| formula | space group | functional | permittivity at 633 nm (ε1) | permittivity at 633 nm (ε2) |
|---|---|---|---|---|
| Cu3Ni4NbO12 | Im-3 | r²SCAN+U | 2.4 | 4.0 |